Calculations on Li2PdH2 in I4/mmm with DFT-r2SCAN yield a highest mode slope of 16.9 cm-1/GPa, a highest mode Gruneisen parameter of 0.44, a least Gruneisen parameter of modes from 50 cm-1 of 0.23 and a bulk modulus of 47 GPa.